Ca3PbSn2O9 in P-3m1 | optPBE-vdW | mh* (harmonic average over directions): 1.162 m_0
MgSc2O4 in Cmce | r2SCAN (remark: doubtful) | mh* (harmonic average over directions): 1.358 m_0